compound  space group  case  method  calculated band gap [eV]
Ba2Sc2O5  C2/m  -  hybrid DFT (HSE06)  5.20
Sr3Ni6Sb4P2  Immm  -  hybrid DFT (HSE06)  0.00
ZrGe₈Si₁₅S₄₈  P1, No. 1  -  r²SCANh  2.74
ZrHf₇O₁₆  P1̄, No. 2  -  evGW0  6.29
CoLa₃O₇  Cmcm, No. 63  -  r²SCANh  0.53
YAlSe3  Pm  -  G0W0 with spin-orbit coupling  3.01
VBa₂N₃  Cmce, No. 64  start: r²SCAN  GW (G₀W₀@r²SCAN)  2.58
ZnGa2SnAs4  I-42m  -  r²SCAN+rVV10  0.64